At the GGA-PBE level, trigonal Hf5NbC3N3 in P3m1, trigonal (biaxially strained by +0.5% in the (0001) plane) shows an atomic volume of 12.0 Å3/atom. At the EAM (force field) level, Co4Cu3Al7 in P3m1 (-0.8% uniaxial strain along [11-20]) (remark: doubtful: it relaxed to a cell whose proportions differ from the given one's by over 8%) shows an atomic volume of 13.9 Å3/atom. At the LDA level, tetragonal Hg2ClI in I4mm, tetragonal (uniaxially strained by +2% along [110]) (remark: without LO-TO splitting) shows a highest-frequency Γ mode without LO–TO splitting of 245 1/cm. At the GGA-PBE level, CdZnO2 in P3m1 (-2.25% biaxial strain in the (0001) plane, other dimensions held) shows a mean NN distance of 2.031 angstrom, a shortest O–X distance (X in the first shell) of 1.940 angstrom and a longest O bond length in the first coordination shell of 2.185 angstrom.